DFT results

r2SCAN run on boron nitride (BN) (F-43m), Si substituting for N at an intrinsic stacking fault (ISF) on (111), q = -1 (remark: not checked against measurements) finished: segregation energy (on the site nearest the fault plane, negative if bound, from the side of the polar fault on which the guest's energy is lower) = -0.180 eV
PBEsol ΔSCF on r2SCAN+rVV10 geometries run on bare Co(0001) surface, N atom (bonded to 3 Co of the surface) of reacted NF3 (split into N (on Co) and 3 × F (on Co)), at a coverage of 1.19/nm² (remark: not checked against measurements; other products may be lower) finished: core-level N 1s binding-energy shift (relative to N bonded to 3 F in gaseous NF3, after adding the adsorbate-free surface's work function) = -12.24 eV